First-principles data

r²SCAN ΔSCF on r²SCAN+rVV10 geometries run on bare Co(0001) slab, surface Co atom (bonded to H and 9 Co; level with the adsorbate-free surface's top heavy atom; one of 4 alike) beside reacted H2Se (split into Se (on Co) and 2 × H (on Co)), coverage = 1.19/nm2 (remark: its lab check passed, but had no case like this; its calibration, in a metal, may not carry over; other products may be lower; about the mean of a spin-split line) finished: Co 2p3/2 core-level binding energy (CLBE, Fermi-level reference, aligned to one measured peak) = 778.38 eV